Computed values

Task: estimate the r2SCAN result for the zirconium tin sulfide ZrSnS₂ in R-3m.
Answer: 450 nm reflectance 43 %, 550 nm reflectance 40 %, 633 nm reflectance 48 % and 650 nm reflectance 48 %

Q: What does r2SCAN give for intermetallic CuAu₃Al₂ in Imma?
A: The 450 nm reflectance is 67 %, the 550 nm reflectance is 68 %, the 633 nm reflectance is 69 % and the 650 nm reflectance is 69 %.

Q: What does r2SCAN+rVV10 give for the yttrium bismuth selenide Y₅BiSe₄ in C2/m?
A: The 450 nm reflectance is 23 %, the 550 nm reflectance is 19 %, the 633 nm reflectance is 30 % and the 650 nm reflectance is 34 %.

Q: What does r2SCAN give for V₂CrNiIr₂Al₂ in P-4m2?
A: The 450 nm reflectance is 53 %, the 550 nm reflectance is 51 %, the 633 nm reflectance is 50 % and the 650 nm reflectance is 50 %.

Task: estimate the r2SCAN result for La₃Ge₂Cl in Immm.
Answer: 450 nm reflectance 38 %, 550 nm reflectance 36 %, 633 nm reflectance 34 % and 650 nm reflectance 34 %

Task: estimate the r2SCAN result for the manganese carbide Mn₂C in Pnnm.
Answer: 450 nm reflectance 47 %, 550 nm reflectance 47 %, 633 nm reflectance 49 % and 650 nm reflectance 49 %

Q: What does r2SCAN give for Ca2ZnBiN in P4/mmm?
A: The 450 nm reflectance is 42 %, the 550 nm reflectance is 38 %, the 633 nm reflectance is 35 % and the 650 nm reflectance is 34 %.

Task: estimate the r2SCAN result for Ni6InAl in P4/mmm.
Answer: 450 nm reflectance 58 %, 550 nm reflectance 68 %, 633 nm reflectance 67 % and 650 nm reflectance 67 %

Q: What does r2SCAN give for intermetallic Ba₆PtAu₅ in Cmmm?
A: The 450 nm reflectance is 32 %, the 550 nm reflectance is 30 %, the 633 nm reflectance is 31 % and the 650 nm reflectance is 33 %.

Task: estimate the r2SCAN result for intermetallic Ca₂CuZn₆ in P-3m1.
Answer: 450 nm reflectance 74 %, 550 nm reflectance 81 %, 633 nm reflectance 82 % and 650 nm reflectance 82 %

Q: What does r2SCAN give for HfTi2Ag in P4/mmm?
A: The 450 nm reflectance is 53 %, the 550 nm reflectance is 60 %, the 633 nm reflectance is 64 % and the 650 nm reflectance is 65 %.

Q: What does r2SCAN+rVV10 give for antimony (Sb) in Im-3m?
A: The 450 nm reflectance is 86 %, the 550 nm reflectance is 84 %, the 633 nm reflectance is 85 % and the 650 nm reflectance is 85 %.

Q: What does r2SCAN give for intermetallic Cu₂Au₃Zn₄ in Immm?
A: The 450 nm reflectance is 55 %, the 550 nm reflectance is 70 %, the 633 nm reflectance is 83 % and the 650 nm reflectance is 85 %.

Task: estimate the r2SCAN result for intermetallic TiFe₂Ir in P4/mmm.
Answer: 450 nm reflectance 59 %, 550 nm reflectance 62 %, 633 nm reflectance 61 % and 650 nm reflectance 62 %

Q: What does r2SCAN give for intermetallic MgAg₆Au in P4/mmm?
A: The 450 nm reflectance is 67 %, the 550 nm reflectance is 90 %, the 633 nm reflectance is 93 % and the 650 nm reflectance is 93 %.

Q: What does r2SCAN give for intermetallic YScIn in I4mm?
A: The 450 nm reflectance is 50 %, the 550 nm reflectance is 47 %, the 633 nm reflectance is 51 % and the 650 nm reflectance is 53 %.